| formula | system | functional | remark | result |
|---|---|---|---|---|
| clean InN(0001)-2×2 with In adatoms | neutral B atom on In's site, 1.30 nm² cell | rev-vdW-DF2//r2SCAN+rVV10 | r2SCAN+rVV10 missed its lab check; includes a rearrangement of the surface | segregation energy from the fifth atomic layer to an adatom's place (negative if favourable) 0.72 eV; segregation energy from the fifth atomic layer to the top atomic layer (a site that bears an adatom) (negative if favourable) -1.49 eV |
| clean GaAs(111)B-2×2 | neutral N atom on As's site, 1.66 nm² cell | HSE06-D3(BJ)//r2SCAN+rVV10 | r2SCAN+rVV10 missed its lab check | segregation energy from the fifth atomic layer to an adatom's place (negative if favourable) 0.37 eV; segregation energy from the fifth atomic layer to the top atomic layer (a site that bears an adatom) (negative if favourable) 0.04 eV; segregation energy from the fifth atomic layer to the top atomic layer (a threefold site) (negative if favourable) -0.27 eV; segregation energy from the fifth atomic layer to the third atomic layer (negative if favourable) -0.49 eV |